First-principles data

crystal & space group & system & method & remark & result \\
\hline
the gas-phase dissociative electron attachment e⁻ + AlMe2Cl → AlMeCl⁻ + CH3 & - & - & B2GP-PLYP-D3(BJ)//ωB97X-D3(BJ) & not checked against measurements & thermochemical threshold energy at 0 K 2.02 eV \\
OH on clean Pt(111) & - & coverage 0.94 per nm², intact & rev-vdW-DF2 & the same calculation in r2SCAN+rVV10 missed its lab check & adsorption energy (negative if bound) -2.41 eV \\
deprotonation of [HfCl(OH)3(H2O)2] to [HfCl(OH)4(H2O)]⁻ and H⁺ in aqueous solution & - & - & r2SCAN-D4/SMD//B3LYP-D4 with 12 explicit outer waters & the same calculation in ωB97M-V/SMD missed its lab check; the method's mean absolute error on like measurements is 2.6 log units & pKa at 25 °C 3.7 \\
Y on the Al site at the 180° domain boundary on the (10-10) plane in wurtzite AlN & - & the zigzag inversion boundary IDB*, at +4% biaxial strain across the polar axis, charge 0, one defect per 94 Å² of wall, wall moving held flat & HSE06 on r2SCAN+rVV10 geometries & not checked against measurements & barrier for the wall to step through the defect (easier direction) 1.946 eV; barrier for the wall to step through the defect (harder direction) 2.167 eV; highest overall climb for the wall to pass the defect (easier direction) 2.173 eV; highest overall climb for the wall to pass the defect (harder direction) 2.181 eV; barrier for the same area of wall without the defect 1.975 eV \\
the reaction Al(CH3)3* → Al(CH3)2* + CH3* on Al-terminated θ-CuAl2(001) precovered with 2.2 hfac per nm² & - & 1.83 nm² cell, hfac: hexafluoroacetylacetonate & harmonic transition-state theory on rev-vdW-DF2 & this method missed its lab check on clean surfaces' barriers; the layer rearranges into a lower form than its reference; the surface itself rearranges; counts from the reactant's rearranged layer; the search may have missed a lower arrangement of the layer; may be too fast, as any rise to the separated fragments isn't counted & log10 of the forward rate constant in s⁻¹ (200 °C) 4.2; log10 of the forward rate constant in s⁻¹ (300 °C) 5.3; log10 of the forward rate constant in s⁻¹ (400 °C) 6.0 \\
isolated neutral Rh–Rh atom pair & - & lowest electronic state found, relative to the separate atoms & scalar-relativistic LDA & not checked against measurements & interaction energy (1.4 Å apart) 22.23 eV; interaction energy (1.5 Å apart) 11.09 eV; interaction energy (1.6 Å apart) 4.097 eV; interaction energy (1.8 Å apart) -2.481 eV; interaction energy (2 Å apart) -4.300 eV; interaction energy (2.2 Å apart) -4.704 eV \\
non-crystalline InGaZnO4 & - & O atom (bonded to 3 In and 1 Zn; 3.68 Å from the defect) at interstitial H (charge -1; as H on metal; nearest metals In at 1.9 Å, In at 2.2 Å, Ga at 2.6 Å, Ga at 2.6 Å and Zn at 2.8 Å) & DFT (r2SCAN) & such values missed their lab check; a learned potential made the glass; usually not the lowest form at this charge & quadrupole coupling C_Q of ¹⁷O 2.99 MHz; field-gradient asymmetry η 0.36 \\
gas-phase dissociative electron attachment e⁻ + MoO(OMe) → Mo(OMe) + O⁻ & - & - & PBE0-D3(BJ)//ωB97X-D3(BJ) & not checked against measurements & thermochemical threshold energy at 0 K 5.13 eV \\
wz-Ga0.75Sc0.25N with O impurities on 6.25% of anion lattice sites, compensated by vacancies on 2.08% of cation lattice sites & - & stress-free, one quasi-random Ga35Sc12N45O3 cell, single domain & DFT-PBEsol & not checked against measurements & elastic constant C11 271 GPa; elastic constant C12 128 GPa; elastic constant C13 111 GPa; elastic constant C33 238 GPa; elastic constant C44 71 GPa \\
AlCl3 adsorbed on Mo(110) & - & - & detailed balance with unit sticking on r2SCAN+rVV10//rev-vdW-DF2 & the same calculation in rev-vdW-DF2 missed its lab check on binding energies; some starts fell apart, so it may be short-lived & log10 of the desorption rate constant in s⁻¹ (200 °C) -12.1; log10 of the desorption rate constant in s⁻¹ (300 °C) -7.2; log10 of the desorption rate constant in s⁻¹ (400 °C) -3.8 \\
hydrogen at the Σ5 (210)[001] symmetric tilt grain boundary in fcc rhodium & - & most stable site, one solute atom per 0.81 nm² & DFT (r2SCAN) & - & shortest H-Rh distance from the solute 1.86 Å; Bader charge of the H solute -0.09 e; Voronoi volume of the H solute 9.8 Å³ \\
dissociation step *CHNH2 → *NH2 + *CH on the (111) facet of Ir & - & - & r2SCAN+rVV10//rev-vdW-DF2 & the same calculation in rev-vdW-DF2 missed its lab check & activation barrier from the adsorbed reactant 1.14 eV \\
rock salt-type AlN:In (25% of cations) & - & stress-free, one quasi-random Al36In12N48 cell & DFT-PBEsol & the same calculation in r2SCAN+rVV10 missed its lab check & energy relative to the wurtzite phase 443.5 meV per formula unit \\
the (-311) twin boundary in monoclinic HfO2 & - & - & DFT (r2SCAN) & not checked against measurements & grain boundary energy 1.173 J/m²; excess volume per area -0.08 Å \\
amorphous SiCN:H with a hydrogen content of 39 at.% (simulation cell Si36N22C28H54) & - & reaction Si-H + H2 → Si-H + H2 of one molecule with one Si-H bond, at one 1.49 Å bond picked for a low transition state, with the attacked Si bonded to 1 H, 2 N and 1 C, and the leaving H to 1 Si & transition-state theory on r2SCAN+rVV10 & not checked against measurements; the glass is a bond-switching model; other bonds change too; may be several orders of magnitude too high; rough, as the saddle's unstable mode wasn't resolved; no tunnelling or back reaction & log10 of the rate constant in s⁻¹ (once the molecule is beside the bond, 25 °C) -31.0; log10 of the rate per bond in s⁻¹ (in equilibrium with the gas at 1 bar, 25 °C) -32.8 \\
amorphous SiO2 with 4.1×10¹⁴ OH/cm² & - & reaction O-H* + Zr(NMe2)4 → O-Zr(NMe2)3* + HNMe2 (with further changes of bonds; Zr(NMe2)4 = tetrakis(dimethylamido)zirconium), 1.45 nm² cell, gas at 10 Pa & transition-state theory on r2SCAN+rVV10 & this method missed its lab check on sticking probabilities; an upper limit; no saddle was found; one patch of a glass that a learned potential made; other bonds change too; the slab has a lower form & log10 of the net rate per site in s⁻¹, ignoring competing reactions (150 °C) 4.2; log10 of the net rate per site in s⁻¹, ignoring competing reactions (250 °C) 4.1; log10 of the net rate per site in s⁻¹, ignoring competing reactions (350 °C) 4.1; log10 of the net rate per site in s⁻¹, ignoring competing reactions (450 °C) 4.1 \\
V_O defect in the interface region of a-Al2O3 on a-InGaZnO4 & - & 5.1 Å into the amorphous InGaZnO4 from interface 2, at a site bonded to 2 In + 2 Zn & DFT (r2SCAN) & one site in one model; one charge is only metastable; the glass itself may hold the carrier; includes a wider rearrangement of the stack; not converged with the cell's size; a lower structure may be missing; the same calculation in HSE06 missed its lab check & transition level above valence band of amorphous InGaZnO4 (+2/+1) 2.36 eV; transition level above valence band of amorphous InGaZnO4 (+2/0) 1.75 eV \\
individual Cs atom on a free-standing 1H-WSe2 membrane with a single-atom W vacancy & - & - & HSE06+rVV10 on r2SCAN+rVV10 geometries & the same calculation in r2SCAN+rVV10 missed its lab check & binding energy (at its deepest site, against the free atom, positive if bound) 3.23 eV; energy relative to the free atom (at the transition state for passing through) 1.28 eV; energy relative to an adatom on the pristine sheet (at its deepest site) -1.81 eV; energy relative to an adatom on the pristine sheet (at the transition state for passing through) 2.70 eV \\
gas-phase ion-pair formation e⁻ + GaCl2(dmp) → GaCl2⁻ + dmp⁺ (rearranged) + e⁻ & - & dmp: 3-dimethylaminopropyl & B2GP-PLYP-D3(BJ)//ωB97X-D3(BJ) & not checked against measurements & thermochemical threshold energy at 0 K 6.14 eV \\
Cu & Fm-3m & Ti-P pair (Ti on Cu's site and P on Cu's site), 108-site supercell, 4.45 Å apart, on lattice sites 4.37 Å apart, sharing 2 host neighbours & DFT (r2SCAN) & - & shortest P-Cu distance 2.50 Å; displacement of P off the lattice site 0.05 Å \\
non-crystalline In2O3 & - & O atom (neighbours In at 2.09 Å (which has 5 O), In at 2.12 Å (6 O), In at 2.17 Å (6 O), In at 2.30 Å (5 O); 2.61 Å from the defect) at interstitial H (charge -1; as H on metal; nearest metals In at 1.9 Å, In at 2.0 Å, In at 2.9 Å, In at 3.1 Å and In at 3.1 Å) & r2SCAN ΔSCF & not checked against measurements; a learned potential made the glass; usually not the lowest form at this charge; without the cell's charged background, about 0.2 eV higher per unit of positive charge & core-level O 1s binding-energy shift (relative to its element's mean in the defect-free film) 0.09 eV \\
biaxially strained H-covered Si(001)-(2×1), ε = −3.0% & - & reaction PH3(g) + H* → PH2* + H2(g) (exchange with a surface group; the two bonds swap partners) at a surface Si atom, 2.22 nm² cell & transition-state theory on ωB97M-V//r2SCAN+rVV10 with a CCSD(T) cluster correction & not checked against measurements & log10 of the rate of crossing the barrier in s⁻¹ (from the gas at 1 Torr, per free site, 400 °C) -14.3; log10 of the rate of crossing the barrier in s⁻¹ (from the gas at 1 Torr, per free site, 600 °C) -10.3; log10 of the rate of crossing the barrier in s⁻¹ (from the gas at 1 Torr, per free site, 800 °C) -7.8; log10 of the rate of crossing the barrier in s⁻¹ (from the gas at 1 Torr, per free site, 1000 °C) -6.0; log10 of the rate constant of crossing the barrier in s⁻¹ (from the adsorbed state, 400 °C) -6.4 \\
the reaction SiHOH* → SiOH* + H* on Si-terminated tetragonal MoSi2(112) & - & - & optB88-vdW//rev-vdW-DF2 & the same calculation in rev-vdW-DF2 missed its lab check & activation barrier from the adsorbed reactant 0.76 eV \\
C on Si's site near the interface of nitrided SiO2 on 4H-SiC(11-20) & - & 6.8 Å into the 4H-SiC from interface 2, at a site bonded to 4 C, Fermi level at the VBM of 4H-SiC, against graphite and Si & hybrid DFT (HSE06) & one site in one model; not checked against measurements & formation energy (charge 0) 3.73 eV \\
w-AlN:Lu with Lu at 16.7% of cation sites & - & (0001) film at +3% biaxial strain, one quasi-random Al40Lu8N48 cell, uniform polarization reversal through the layered hexagonal structure & DFT (LDA) & not checked against measurements & switching barrier 154.5 meV per formula unit; energy of the reversed state relative to the start, with the dopants left in place 1.3 meV per formula unit; spontaneous polarization (half the charge switched along c) 104.5 μC/cm² \\
sublimation 1/2 Ga2(C7H8NO)2(Me)4(s) → GaC9H14NO(g) (C7H8NO has SMILES CC([O-])c1ccccn1) & - & molecular crystal, space group P2/c, 2 formula units per primitive cell & rev-vdW-DF2 & this method missed its lab check on differences between like compounds; this functional's sublimation energies depend on the pseudopotentials & static sublimation energy (no vibrations) 117.0 kJ/mol; sublimation enthalpy at 298 K (estimated as the static energy minus 2RT) 112.1 kJ/mol \\
ZrO2:Gd,Sc (P21/c monoclinic), Gd on 3.12% and Sc on 3.12% of cation sites, compensating vacancies on 1.56% of O sites & - & stress-free, one quasi-random Zr30GdScO63 cell & hybrid DFT (HSE06) & - & mean static permittivity (at fixed strain) 19.2; lowest principal static permittivity (at fixed strain) 16.3; middle principal static permittivity (at fixed strain) 19.9; highest principal static permittivity (at fixed strain) 21.3 \\
the reaction CH3Br* → CH3* + Br* on Si-terminated C54-TiSi2(111) & - & - & rev-vdW-DF2 & this method missed its lab check & activation barrier from the adsorbed reactant 0.74 eV; energy of the transition state relative to the gas-phase reactant 0.34 eV \\
cubic diamond (C) & - & diffusion of interstitial O, path: the lowest for long-range travel, charge 0 & DFT (r2SCAN) & this method missed its lab check & migration barrier at a hydrostatic volume change of -1.5% 3.040 eV; migration barrier at a hydrostatic volume change of +1.5% 3.040 eV; migration barrier at -2% biaxial strain in the (001) plane in the most favourable orientation 2.225 eV; migration barrier at +2% biaxial strain in the (001) plane in the most favourable orientation 2.659 eV; migration barrier at -1% strain under uniaxial stress along [110] in the most favourable orientation 3.032 eV; migration barrier at +1% strain under uniaxial stress along [110] in the most favourable orientation 3.154 eV \\
interstitial H at the coincidence interface of Si-terminated NiSi2(111) with Ti-terminated TiN(111) & - & one solute atom per 0.88 nm², matched at 7:12 surface cells, rotated by 10.9°, TiN strained by -2.8% and -2.8% & RPBE & not checked against measurements; an idealized interface, with no sites tried inside the TiN & segregation energy from an interstitial site in bulk NiSi2 (negative if bound) (most stable site) -1.81 eV \\
dissociation step *CH2NH2 → *CH2 + *NH2 on the (10-11) facet of Ru & - & - & rev-vdW-DF2 & this method missed its lab check & activation barrier from the adsorbed reactant 1.07 eV \\
monoclinic ZrO2 & P2_1/c & Ag dopant on a Zr site, charge -1, atom: O with 1 Ag at 1.96 Å and 2 Zr at 2.04 to 2.20 Å, 2.0 Å from the defect & r2SCAN ΔSCF & such values missed their lab check & core-level O 1s binding-energy shift (relative to the same site in the perfect crystal) -0.17 eV; core-level O 1s binding-energy shift (relative to the mean over O's sites in the perfect crystal) -0.39 eV; initial-state part of the O 1s shift (relative to the same site in the perfect crystal) 0.40 eV; final-state (screening) part of the O 1s shift (relative to the same site in the perfect crystal) -0.57 eV \\